Simulation summary

* Ag2 Br6 In1 Sc1 in R3, #146: optPBE-vdW volume 30.9 A^3/atom
* Ge1 Sb1 Te3 in P2_1/m, #11, at 2 GPa: DFT-LDA (remark: doubtful) DOS near EF (about ±0.2 eV) 0.546 states/eV per atom